a-InGaZnO4 model prepared by cooling at 270 K/ps, O atom (bonded to 1 In, 1 Ga and 1 Zn; 2.75 Å from the defect) at an O vacancy holding one H (charge -1; as H on metal; the missing O was bonded to 1 In, 1 Ga and 2 Zn; nearest metals Zn at 1.7 Å, Zn at 1.8 Å, Ga at 1.8 Å, In at 2.6 Å and Zn at 3.3 Å) by DFT-r2SCAN (remark: not checked against measurements; a learned potential made the glass; it may ionize in a larger cell; metals trap two of the electrons, and in HSE06 such forms are almost never as stable as charge +1; without the cell's charged background, about 0.2 eV higher per unit of positive charge; with the core hole its sign may differ) → O 1s binding energy shift in the initial-state approximation, relative to the O mean in the pristine film 0.08 eV, change in the atom's initial-state O 1s binding energy on introducing the defect -0.15 eV
N2H4 on freestanding 1L-WSe2, not dissociated, surface concentration 0.66E14 cm-2 by ωB97M-V//r2SCAN+rVV10 (remark: not checked against measurements) → adsorption energy E_ads (negative = exothermic) -0.29 eV
CH3CHCH3 adsorbed on N/Ti-terminated TiN(100) by r2SCAN+rVV10//rev-vdW-DF2 (remark: the same calculation in rev-vdW-DF2 missed its lab check) → energy of formation from CH4(g) and H2(g) 1.80 eV
silicon monovacancy near the interface of SiO2 with the (110) face of silicon, 1.0 Å into Si from interface 1, site bonded to 1 O and 3 Si by DFT-HSE06 (remark: one site in one model; includes a wider rearrangement of the stack; this method missed its lab check) → defect level (0/-1) above EV of a-SiO2 4.65 eV, (0/-1) charge transition level below the CBM of amorphous SiO2 2.82 eV